DFT results

According to B2GP-PLYP-D3(BJ)//ωB97X-D3(BJ), the gas-phase ion-pair formation e⁻ + Hf(MeCp)2Me(OMe) → Hf(MeCp)2(OMe)⁺ + CH3⁻ + e⁻ (remark: not checked against measurements) has a thermodynamic energy threshold E_thr at 0 K of 8.08 eV.
According to PBE0-D3(BJ)//ωB97X-D3(BJ), the gas-phase dissociative ionization e⁻ + BF3(OMe2) → BF3 + Me2O⁺ + 2 e⁻ (remark: not checked against measurements) has a thermodynamic energy threshold E_thr at 0 K of 10.12 eV.
At the CCSD(T)//ωB97X-D3(BJ) level, the gas-phase dissociative ionization e⁻ + WF3(OH) → WF2(OH)⁺ + F + 2 e⁻ (remark: not checked against measurements; a ground state's spin is unsure) shows a thermodynamic energy threshold E_thr at 0 K of 13.22 eV.
According to CCSD(T)//ωB97X-D3(BJ), the gas-phase dissociative ionization e⁻ + SiMe3I → SiMe2I⁺ + CH3 + 2 e⁻ (remark: not checked against measurements) has a thermodynamic energy threshold E_thr at 0 K of 10.52 eV.
At the ωB97M-V//ωB97X-D3(BJ) level, the gas-phase dissociative electron attachment e⁻ + Si(NH2)(OMe) → Si(OMe)⁻ + NH2 (remark: not checked against measurements) shows a thermodynamic energy threshold E_thr at 0 K of 4.16 eV.
According to PBE0-D3(BJ)//ωB97X-D3(BJ), the gas-phase dissociative ionization e⁻ + BMeCl → BCl⁺ + CH3 + 2 e⁻ (remark: not checked against measurements) has a thermodynamic energy threshold E_thr at 0 K of 12.75 eV.
At the ωB97M-V//ωB97X-D3(BJ) level, the dissociative (e,2e) reaction of gas-phase SF₆ leading to neutral SF₅ and the F⁺ ion (remark: not checked against measurements) shows a thermodynamic energy threshold E_thr at 0 K of 21.80 eV.
At the ωB97M-V//ωB97X-D3(BJ) level, the gas-phase dissociative electron attachment e⁻ + GeMe3(OtBu) → GeMe3⁻ + OtBu (remark: not checked against measurements) shows a thermodynamic energy threshold E_thr at 0 K of 2.80 eV.
At the ωB97M-V//ωB97X-D3(BJ) level, the gas-phase dissociative ionization e⁻ + SnF3(OH) → SnF3 + OH⁺ + 2 e⁻ (remark: not checked against measurements) shows a thermodynamic energy threshold E_thr at 0 K of 16.58 eV.
According to ωB97M-V//ωB97X-D3(BJ), the gas-phase dissociative ionization e⁻ + Si(NH2)(NMe2) → Si(NH2) + NMe2⁺ + 2 e⁻ (remark: not checked against measurements; a ground state's spin is unsure; the ion is taken intact, though it has a lower isomer) has a thermodynamic energy threshold E_thr at 0 K of 12.60 eV.
According to CCSD(T)//ωB97X-D3(BJ), the gas-phase dissociative electron attachment e⁻ + InCl2(NH3) → InCl(NH3) + Cl⁻ (remark: not checked against measurements) has a thermodynamic energy threshold E_thr at 0 K of -1.28 eV.
According to r2SCAN-D4//ωB97X-D3(BJ), the gas-phase dissociative electron attachment e⁻ + GaMe2(NHMe) → GaMe2⁻ + NHMe (remark: not checked against measurements) has a thermodynamic energy threshold E_thr at 0 K of 2.56 eV.